Calculated properties

monoclinic VPu2K3S6 (space group C2/m); r²SCAN; shortest V–S bond length: 2.60 Å; shortest Pu–S bond length: 2.76 Å; shortest K–S bond length: 3.14 Å
tetragonal Al2Ag2Ba (space group P4/nmm); r²SCAN; shortest Ag–Al bond length: 2.65 Å; shortest Ba–Ag bond length: 3.55 Å
tetragonal GaIrRhZr (space group I-4m2); r²SCAN; shortest Rh–Ga bond length: 2.75 Å; shortest Zr–Ir bond length: 2.75 Å; shortest Zr–Rh bond length: 2.75 Å
C2H11N2O4P (space group P21/c); r2SCAN+rVV10; shortest H–O bond length: 1.00 Å; shortest H–N bond length: 1.04 Å; shortest C–H bond length: 1.09 Å; shortest P–O bond length: 1.52 Å
Y8SiSe3S3 (space group R-3m); r²SCAN; shortest Y–S bond length: 2.74 Å; shortest Y–Si bond length: 2.78 Å; shortest Y–Se bond length: 2.89 Å
trigonal SnHoRbBr6 (space group P312); r2SCAN+rVV10; shortest Ho–Br bond length: 2.78 Å; shortest Sn–Br bond length: 2.96 Å; shortest Rb–Br bond length: 3.37 Å
orthorhombic Ir2TaZr (space group Amm2); r²SCAN; shortest Zr–Ir bond length: 2.66 Å; shortest Ta–Ir bond length: 2.71 Å
tetragonal Ga4Cu3RhCa2 (space group P-4m2); r²SCAN; shortest Cu–Ga bond length: 2.45 Å; shortest Rh–Ga bond length: 2.47 Å; shortest Ca–Cu bond length: 3.07 Å
tetragonal Ti2Zr2SbAs (space group I4mm); r²SCAN; shortest Ti–As bond length: 2.71 Å; shortest Ti–Sb bond length: 2.83 Å; shortest Zr–As bond length: 2.83 Å
monoclinic C4H5GdN2O7S (space group P2_1/c); r2SCAN+rVV10; shortest O–H bond length: 0.98 Å; shortest N–H bond length: 1.01 Å; shortest C–H bond length: 1.07 Å; shortest C–O bond length: 1.26 Å; shortest C–N bond length: 1.32 Å; nearest-neighbour spacing d(C–C): 1.37 Å
orthorhombic Ba6Sb3O (space group Cmc2_1); r2SCAN+rVV10; shortest Ba–O bond length: 2.50 Å; shortest Ba–Sb bond length: 3.42 Å
rhombohedral TiSc3Na3S8 (space group R-3m); r²SCAN; shortest Ti–S bond length: 2.47 Å; shortest Sc–S bond length: 2.58 Å; shortest Na–S bond length: 2.84 Å
monoclinic YLaI5 (space group P2_1/m); r2SCAN+rVV10; shortest Y–I bond length: 3.09 Å; shortest La–I bond length: 3.24 Å
rhombohedral TiPu3Tl4S8 (space group R-3m); r2SCAN+rVV10; shortest Ti–S bond length: 2.57 Å; shortest Pu–S bond length: 2.76 Å; shortest Tl–S bond length: 3.16 Å
Bi3GaO6 (space group P21/c); r²SCAN; shortest Ga–O bond length: 2.00 Å; shortest Bi–O bond length: 2.19 Å
MgHf2Mn (space group P4/mmm); r²SCAN; shortest Hf–Mn bond length: 2.72 Å; shortest Mg–Hf bond length: 3.11 Å
trigonal SnInYCl6 (space group P312); r2SCAN+rVV10; shortest Y–Cl bond length: 2.64 Å; shortest Sn–Cl bond length: 2.83 Å; shortest In–Cl bond length: 3.14 Å
trigonal Pr2TeS2 (space group P-3m1); r2SCAN+rVV10; shortest Pr–S bond length: 2.80 Å; shortest Pr–Te bond length: 3.40 Å
tetragonal AuSrF4 (space group I4/mcm); r²SCAN; shortest Au–F bond length: 2.11 Å; shortest Sr–F bond length: 2.50 Å
orthorhombic BaTeSe (space group Imm2); r2SCAN+rVV10; shortest Te–Se bond length: 2.76 Å; nearest-neighbour spacing d(Te–Te): 3.05 Å; shortest Ba–Se bond length: 3.26 Å
monoclinic SrSiN2 (space group C2/c); r²SCAN; shortest Si–N bond length: 1.75 Å; shortest Sr–N bond length: 2.57 Å
orthorhombic SnScCuSe3 (space group Cmcm); r²SCAN; shortest Cu–Se bond length: 2.41 Å; shortest Sc–Se bond length: 2.74 Å; shortest Sn–Se bond length: 3.07 Å
tetragonal Ni2Y2Sb (space group P4/mbm); r²SCAN; nearest-neighbour spacing d(Ni–Ni): 2.39 Å; shortest Ni–Sb bond length: 2.82 Å; shortest Y–Ni bond length: 2.84 Å
tetragonal Co2TbGe2 (space group I4/mmm); r²SCAN; shortest Co–Ge bond length: 2.32 Å; shortest Tb–Ge bond length: 3.11 Å
monoclinic Ir2NiLa6 (space group P2_1/c); r²SCAN; shortest La–Ni bond length: 2.69 Å; shortest La–Ir bond length: 2.84 Å
orthorhombic Au5RuLa6 (space group Immm); r²SCAN; shortest La–Ru bond length: 3.07 Å; shortest La–Au bond length: 3.17 Å
monoclinic TbRbP4O12 (space group P2_1/c); r²SCAN; shortest P–O bond length: 1.48 Å; shortest Tb–O bond length: 2.30 Å; shortest Rb–O bond length: 2.90 Å
orthorhombic Zr5SrN7 (space group Cmcm); r²SCAN; shortest Zr–N bond length: 2.02 Å; shortest Sr–N bond length: 2.51 Å
orthorhombic CuIrBa2 (space group Amm2); r²SCAN; shortest Ir–Cu bond length: 2.46 Å; shortest Ba–Ir bond length: 3.05 Å; shortest Ba–Cu bond length: 3.09 Å
rhombohedral LaGe3 (space group R-3m); r²SCAN; nearest-neighbour spacing d(Ge–Ge): 2.62 Å; shortest La–Ge bond length: 3.18 Å
monoclinic GaBiCaO5 (space group C2/c); r²SCAN; shortest Ga–O bond length: 1.84 Å; shortest Bi–O bond length: 2.07 Å; shortest Ca–O bond length: 2.30 Å
tetragonal K2GeBr2Cl2 (space group I4/mmm); r2SCAN+rVV10; shortest Ge–Cl bond length: 2.56 Å; shortest Ge–Br bond length: 2.78 Å; shortest K–Br bond length: 3.23 Å